At the LAK on r2SCAN geometries level, a Zn atom (bonded to 4 O; 3.64 Å from the defect) at an O vacancy (charge 0; the missing O was bonded to 2 In and 1 Ga; nearest metals Ga at 1.7 Å, In at 2.0 Å, In at 2.5 Å, Zn at 2.9 Å and In at 3.0 Å) in a-InGaZnO4 model prepared by cooling at 270 K/ps (remark: such values missed their lab check; a learned potential made the glass) shows a nuclear quadrupole coupling constant C_Q of ⁶⁷Zn of 44.3 MHz.
According to r2SCAN with semicore states, a Zn atom (bonded to 4 O at 1.94 to 1.98 Å) in amorphous indium gallium zinc oxide with an atomic ratio of In:Ga:Zn = 1:2:1 (pristine, quenched model 4) (remark: such values missed their lab check; a learned potential made the glass) has a nuclear quadrupole coupling constant C_Q of ⁶⁷Zn of 11.0 MHz.
At the HSE06 on r2SCAN geometries level, a Zn atom (bonded to 4 O; 2.51 Å from the defect) (the lower in coupling of 2 such) at interstitial H (charge -1; as a hydroxyl; nearest metals Zn at 2.5 Å, Zn at 2.5 Å, Zn at 2.6 Å, Zn at 2.6 Å and Zn at 3.1 Å) in amorphous Ga-Zn oxide (Ga:Zn = 1:5) (remark: such values missed their lab check; a learned potential made the glass; metals trap two of the electrons, and in HSE06 such forms are almost never as stable as charge +1; includes a lasting rearrangement of the glass) shows a nuclear quadrupole coupling constant C_Q of ⁶⁷Zn of -19.8 MHz.
According to HSE06 on r2SCAN geometries, a Zn atom (bonded to 4 O; 3.92 Å from the defect) at an O vacancy (charge +2; the missing O was bonded to 4 Zn; nearest metals Zn at 2.1 Å, Zn at 2.5 Å, Zn at 2.6 Å, Zn at 2.7 Å and Zn at 3.7 Å) in amorphous In-Zn-O with In:Zn = 1:5 (remark: such values missed their lab check; a learned potential made the glass; includes a lasting rearrangement of the glass) has a nuclear quadrupole coupling constant C_Q of ⁶⁷Zn of -20.8 MHz.
According to LAK on r2SCAN geometries, a Zn atom (bonded to 4 O; 2.40 Å from the defect) at interstitial H (charge -1; as a hydroxyl; nearest metals Zn at 2.3 Å, Zn at 2.4 Å, In at 2.5 Å, Zn at 2.8 Å and Zn at 3.1 Å) in amorphous indium gallium zinc oxide with an atomic ratio of In:Ga:Zn = 1:1:2 (remark: such values missed their lab check; a learned potential made the glass; metals trap two of the electrons, and in HSE06 such forms are almost never as stable as charge +1) has a nuclear quadrupole coupling constant C_Q of ⁶⁷Zn of -16.7 MHz.
According to LAK on r2SCAN geometries, a Zn atom (bonded to 4 O; 3.77 Å from the defect) at an O vacancy holding one H (charge +1; as H on metal; the missing O was bonded to 1 In, 1 Ga and 2 Zn; nearest metals Ga at 1.9 Å, Zn at 2.0 Å, Zn at 2.4 Å, In at 2.8 Å and Zn at 3.6 Å) in amorphous In-Ga-Zn oxide (In:Ga:Zn = 1:3:6) (remark: such values missed their lab check; a learned potential made the glass) has a nuclear quadrupole coupling constant C_Q of ⁶⁷Zn of -15.9 MHz.
According to HSE06 on r2SCAN geometries, a Zn atom (bonded to 4 O; 3.01 Å from the defect) at interstitial H (charge -1; as H on metal; nearest metals In at 1.8 Å, In at 2.0 Å, Zn at 3.0 Å, Zn at 3.0 Å and Zn at 3.2 Å) in amorphous indium gallium zinc oxide with an atomic ratio of In:Ga:Zn = 1:1:4 (remark: such values missed their lab check; a learned potential made the glass; usually not the lowest form at this charge; includes a lasting rearrangement of the glass) has a nuclear quadrupole coupling constant C_Q of ⁶⁷Zn of 21.6 MHz.
According to r2SCAN with semicore states, a Zn atom (bonded to 4 O at 1.94 to 2.02 Å) in amorphous In-Zn-O with In:Zn = 1:3 (pristine, quenched model 2) (remark: such values missed their lab check; a learned potential made the glass) has a nuclear quadrupole coupling constant C_Q of ⁶⁷Zn of 14.9 MHz.
At the HSE06 on r2SCAN geometries level, a Zn atom (bonded to 4 O; 3.97 Å from the defect) at interstitial H (charge -1; as a hydroxyl; nearest metals Ga at 2.2 Å, Ga at 2.4 Å, Zn at 2.4 Å, Zn at 2.6 Å and Zn at 2.7 Å) in amorphous Ga-Zn-O with Ga:Zn = 1:1 (remark: such values missed their lab check; a learned potential made the glass; metals trap two of the electrons, and in HSE06 such forms are almost never as stable as charge +1; includes a lasting rearrangement of the glass) shows a nuclear quadrupole coupling constant C_Q of ⁶⁷Zn of 18.2 MHz.
At the HSE06 on r2SCAN geometries level, a Zn atom (bonded to 4 O; 3.32 Å from the defect) at an O vacancy (charge 0; the missing O was bonded to 1 In and 2 Ga; nearest metals Ga at 1.5 Å, Ga at 1.6 Å, In at 2.7 Å, Zn at 3.3 Å and In at 3.5 Å) in amorphous In-Ga-Zn oxide (In:Ga:Zn = 1:3:2) (remark: such values missed their lab check; a learned potential made the glass) shows a nuclear quadrupole coupling constant C_Q of ⁶⁷Zn of 12.4 MHz.